DFT results

compound  functional  remark  result
amorphous Si64Al20Ti16 oxide  r2SCAN+rVV10  a learned potential made the glass  specific heat capacity in the harmonic approximation at 500 K 0.945 kJ/(kg K); specific heat capacity in the harmonic approximation at 600 K 1.00 kJ/(kg K)
amorphous Si84Zr16 oxynitride with 79% N  r2SCAN+rVV10  a learned potential made the glass  density ρ 3.41 g/cm^3